Calculated properties

Calculations on K2MnO8RaV2 (P-3m1) with r²SCAN+U yield an effective density of valence states at 300 K of 2e+21 per cm³, a distance to the next valence band of its spin of 0.00 eV and a distance to the valence top of the other spin of 1.09 eV.
Calculations on CaF11Sn2 (Ibam) with r2SCAN yield an effective density of valence states at 300 K of 2.5e+20 per cm³, a distance to the next valence band of its spin of 0.03 eV and a distance to the valence top of the other spin of 0.00 eV.
Calculations on CoO4Sr2 (Cmce) with r²SCAN+U yield an effective density of valence states at 300 K of 9.7e+19 per cm³, a distance to the next valence band of its spin of 0.15 eV and a distance to the valence top of the other spin of 0.13 eV.
Calculations on CeNa2S4Y (P2/m) with r2SCAN yield an effective density of valence states at 300 K of 1.3e+21 per cm³, a distance to the next valence band of its spin of 2.02 eV and a distance to the valence top of the other spin of 2.07 eV.
Calculations on EuF6K2 (Immm) with r2SCAN yield an effective density of valence states at 300 K of 9.5e+20 per cm³, a distance to the next valence band of its spin of 0.00 eV and a distance to the valence top of the other spin of 0.16 eV.
Calculations on NiO6PtY2 (P2_1/c) with r²SCAN+U yield an effective density of valence states at 300 K of 3.9e+19 per cm³, a distance to the next valence band of its spin of 0.00 eV and a distance to the valence top of the other spin of 0.19 eV.
Calculations on CeAgTeS (R-3m) with r²SCAN+rVV10 yield an effective density of valence states at 300 K of 1.3e+20 per cm³, a distance to the next valence band of its spin of 0.24 eV and a distance to the valence top of the other spin of 0.93 eV.
Calculations on CrSe4V (P-6m2) with r²SCAN+rVV10 yield an effective density of valence states at 300 K of 2.8e+19 per cm³, a distance to the next valence band of its spin of 0.22 eV and a distance to the valence top of the other spin of 0.20 eV.
Calculations on Cr2MnNa2O6 (C2/m) with r²SCAN+U yield an effective density of valence states at 300 K of 5.3e+20 per cm³, a distance to the next valence band of its spin of 0.01 eV and a distance to the valence top of the other spin of 0.05 eV.
Calculations on EuFrO2 (P6_3/mmc) with r2SCAN yield an effective density of valence states at 300 K of 2.2e+20 per cm³, a distance to the next valence band of its spin of 0.00 eV and a distance to the valence top of the other spin of 1.22 eV.
With r²SCAN+U+rVV10, we obtain for HMoO9S2 (P2_1/c) an effective density of valence states at 300 K of 2.1e+21 per cm³ and a distance to the next valence band of its spin of 0.00 eV.
With r2SCAN, we obtain for F6InNaPd (P-31c) an effective density of valence states at 300 K of 3.8e+21 per cm³, a distance to the next valence band of its spin of 0.00 eV and a distance to the valence top of the other spin of 0.33 eV.
Calculations on CuGe4O12Y2 (P-1) with r2SCAN yield an effective density of valence states at 300 K of 2.1e+20 per cm³, a distance to the next valence band of its spin of 0.44 eV and a distance to the valence top of the other spin of 0.20 eV.
Calculations on C30H24CoN4O8 (P-1) with r²SCAN+rVV10 yield an effective density of valence states at 300 K of 6.4e+20 per cm³, a distance to the next valence band of its spin of 0.05 eV and a distance to the valence top of the other spin of 0.30 eV.
Calculations on K4O12Pu3Sr (Im-3m) with r2SCAN yield an effective density of valence states at 300 K of 3.6e+19 per cm³, a distance to the next valence band of its spin of 0.26 eV and a distance to the valence top of the other spin of 1.29 eV.
Calculations on B2CuO6Pb2 (P2_1/c) with r2SCAN yield an effective density of valence states at 300 K of 2.5e+20 per cm³, a distance to the next valence band of its spin of 0.00 eV and a distance to the valence top of the other spin of 0.34 eV.
With r²SCAN+rVV10, we obtain for Cl5I2Np (P-1) an effective density of valence states at 300 K of 6.6e+20 per cm³, a distance to the next valence band of its spin of 0.10 eV and a distance to the valence top of the other spin of 0.06 eV.
Calculations on AgCl8CsV2 (P-3) with r²SCAN+U+rVV10 yield an effective density of valence states at 300 K of 8.4e+20 per cm³, a distance to the next valence band of its spin of 0.00 eV and a distance to the valence top of the other spin of 0.69 eV.
With r2SCAN, we obtain for CaBi7Ti6O24 (P1) an effective density of valence states at 300 K of 1.3e+20 per cm³, a distance to the next valence band of its spin of 0.42 eV and a distance to the valence top of the other spin of 0.44 eV.
Calculations on BrCl4Np (P-1) with r²SCAN+rVV10 yield an effective density of valence states at 300 K of 3.7e+20 per cm³, a distance to the next valence band of its spin of 0.01 eV and a distance to the valence top of the other spin of 0.31 eV.
With r²SCAN+rVV10, we obtain for Br8Cd2CsNp (P-3) an effective density of valence states at 300 K of 6.2e+20 per cm³, a distance to the next valence band of its spin of 0.06 eV and a distance to the valence top of the other spin of 1.18 eV.
Calculations on F6Fr2LiMo (Fm-3m) with r²SCAN+U yield an effective density of valence states at 300 K of 3e+21 per cm³, a distance to the next valence band of its spin of 0.00 eV and a distance to the valence top of the other spin of 2.47 eV.
With r²SCAN+rVV10, we obtain for Cl2IU (Cmcm) an effective density of valence states at 300 K of 2.3e+20 per cm³, a distance to the next valence band of its spin of 0.00 eV and a distance to the valence top of the other spin of 1.82 eV.
With r²SCAN+U+rVV10, we obtain for RbTl2VCl6 (R-3) an effective density of valence states at 300 K of 5.2e+20 per cm³, a distance to the next valence band of its spin of 0.00 eV and a distance to the valence top of the other spin of 0.68 eV.